Task: estimate the HSE06 result for MgCd7Te8 (F-43m).
Answer: calculated band-gap energy 1.76 eV

Task: estimate the HSE06 result for AuIn5Se8 (P-42m).
Answer: calculated band-gap energy 0.91 eV

Task: estimate the GW (G₀W₀@r2SCAN) result for SmTiO2N (Pmn2_1) (remark: 4f levels left out).
Answer: calculated band-gap energy 2.88 eV

Q: What does HSE06 give for GaWO4F (C2/c)?
A: The calculated band-gap energy is 5.40 eV.

Task: estimate the HSE06 result for MgGa3GeN5 (Cmc21).
Answer: calculated band-gap energy 2.75 eV

Task: estimate the r2SCAN+rVV10 result for Cs4Zr15C12O6 (P-3).
Answer: calculated band-gap energy 0.00 eV

Q: What does r2SCAN0 give for dimagnesium silicate (Fd-3m)?
A: The calculated band-gap energy is 8.52 eV.
Experiment gives Mg2SiO4 (forsterite, Pnma) a band gap of 8.8 eV.

Task: estimate the HSE06 result for CdZnBe2Te4 (Pc).
Answer: calculated band-gap energy 2.76 eV

Task: estimate the HSE06 result for NaLiTe (Pnma).
Answer: calculated band-gap energy 3.18 eV

Task: estimate the r2SCAN result for alpha-AgVO3 (C2/c).
Answer: calculated band-gap energy 2.00 eV

Q: What does HSE06 give for lanthanum sesquioxide (R-3m)?
A: The calculated band-gap energy is 5.17 eV.
In experiments on La2O3 (P-3m1), the band gap is 5.7 eV.

Q: What does r2SCAN+rVV10 give for KLa2Te3 (P-3m1)?
A: The calculated band-gap energy is 0.00 eV.